Simulation summary

When a Ca substitutional on Zr in baddeleyite (zirconia) (charge -1, spin 1/2, about C1 symmetry, nucleus: Zr with 7 O at 2.05 to 2.26 Å, 4.77 Å from the atom with the most spin) is calculated with PBEsol on HSE06 geometries (remark: this charge is never the stable one; the isotropic part lacks core polarization), the axial hyperfine parameter b of ⁹¹Zr (defined by A∥ = a + 2b) is -1.06 MHz.
When an Al substitutional on Zr complexed with a N substitutional on O in ordered Hf₀.₅Zr₀.₅O₂ [Pc] (polar orthorhombic phase, Hf and Zr in alternate (001) planes, charge -1, spin 1/2, on the O site with 1 Hf and 2 Zr at a mean 2.11 Å, about C1 symmetry, nucleus: Zr with 6 O at 2.02 to 2.35 Å and 1 N at 2.25 Å, 2.25 Å from the atom with the most spin) is calculated with r2SCAN on HSE06 geometries (remark: the isotropic part lacks core polarization; in a test radical the isotropic part was over 25% off the all-electron value), the axial hyperfine parameter b of ⁹¹Zr (defined by A∥ = a + 2b) is -0.75 MHz.
When a N substitutional on O complexed with a N substitutional on O in tetragonal ZrSiO₄ (zirconium silicate) [I4₁/amd] (charge +1, spin 1/2, about C1 symmetry, nucleus: Zr with 6 O at 2.06 to 2.42 Å and 2 N at 2.16 to 2.25 Å, 2.16 Å from the atom with the most spin) is calculated with hybrid DFT (HSE06) (remark: a lower, rearranged state exists; the isotropic part lacks core polarization), the axial hyperfine parameter b of ⁹¹Zr (defined by A∥ = a + 2b) is -2.54 MHz.
When Zr on Hf's site next to Zr on Hf's site in monoclinic HfO2 [P21/c] (charge -1, spin 1/2, about C1 symmetry, nucleus: Zr with 7 O at 2.09 to 2.30 Å, part of the defect and with the most spin) is calculated with PBEsol on HSE06 geometries (remark: hardly checked against measurements for such a metal; the orbital term is left out, and may be large; the isotropic part lacks core polarization), the axial hyperfine parameter b of ⁹¹Zr (defined by A∥ = a + 2b) is -9.14 MHz.